Compound, Space group, Method, Remark, Enthalpy of formation [eV atom⁻¹]
Li₂NbO₆V, P4/m, PBEsol, -, -2.35
Mn₃NZn, Pm3̄m, MACE-MPA-0 (machine-learned potential), not the ground state, -0.29
KLiO₆Ta₂, R32, PBE, -, -2.77
Co₄Fe₃Ni₅, Pmmm, LDA, doubtful: it includes the strain energy of another functional's geometry, 0.02
CuInPt, F4̄3m, PBEsol, -, -0.09
RuCoSi4, R-3m, r2SCAN, doubtful: it includes the strain energy of another functional's geometry, -0.33
HfCoB2, I-4m2, PBEsol, -, -0.50
Zn2HfSiO6, R3, MS2, doubtful: it includes the strain energy of another functional's geometry, -2.44
MoN₅Zr₄, Immm, SCAN, doubtful: it includes the strain energy of another functional's geometry, -1.64
YSc2Al3N6, Cm, optB88-vdW, doubtful: it includes the strain energy of another functional's geometry, -1.78
ReNiAs, F-43m, PBEsol, -, 0.67
GaIn₂O₆Sc, R3, r2SCAN, doubtful: it includes the strain energy of another functional's geometry, -2.38
TaNb2Sb3, Cm, PET-OMat-S+D3(BJ) (machine-learned potential), -, -0.12
BiFeO₃ (BFO), R3c, PBEsol, not the ground state, -1.26
MoS₂SnTe₂, Imm2, SevenNet-l3i5 (machine-learned potential), -, -0.37
AlCr₂Se₆Ta, R3, PBE, doubtful: it includes the strain energy of another functional's geometry, -0.60